Crystal	Space group	System	Functional	Lowest of the three local vibrational mode energies of I (host atoms fixed) [meV]	Second-lowest of the three local vibrational mode energies of I (host atoms fixed) [meV]	Vibrational quantum hν of I in a rigid host (stiffest of three modes) [meV]
hexagonal tantalum nitride (TaN)	P-6m2	I bound to the N vacancy, I coordinated by 6 Ta and 8 N	r²SCAN	35	35	39